DFT results

formula; space group; theory; result
Rb2Ca3Br8; C2/m; r2SCAN + spin-orbit coupling; "valence spin splitting 0.00 meV; valence spin splitting coefficient α 0.00 eV Å; conduction spin splitting 0.00 meV; conduction spin splitting coefficient α 0.00 eV Å"
Ca2Ag3Zn4; Fmmm; DFT (r2SCAN); "interband ε2 (0.5 eV) 133; interband ε2 (0.75 eV) 81; interband ε2 (1 eV) 45; interband ε2 (1.25 eV) 29; interband ε2 (1.5 eV) 20; interband ε2 (2 eV) 10"